{"compound": "interstitial O in non-crystalline In-Ga oxide of metal ratio In:Ga = 3:1", "system": "charge -1, with O bonded to In at 2.21 Å, In at 2.22 Å, Ga at 2.26 Å, In at 2.27 Å", "method": "r2SCAN", "remark": "a learned potential made the glass", "QTAIM charge of that O atom [e]": -1.03}
{"compound": "interstitial O in amorphous In-Ga-Zn oxide (In:Ga:Zn = 5:1:6)", "system": "charge -1, with O bonded to Ga at 1.93 Å, Zn at 2.00 Å, In at 2.30 Å", "method": "r2SCAN", "remark": "a learned potential made the glass; a lower form of another sort isn't counted", "QTAIM charge of that O atom [e]": -1.09}